formula	theory	remark	result
Pm-3m LuMg(111) on P-3m1 La2O3(0001)	r²SCAN+rVV10 with HSE06 band edges	this method failed a lab check: a barrier's change between two metals on one substrate	n-SBH 1.09 eV; p-SBH 4.18 eV
cubic titanium nitride (100) on a tetragonal iron trigallide (001) substrate	r²SCAN+rVV10	this method failed a lab check: work of separation	work of interfacial separation 1.34 J m⁻²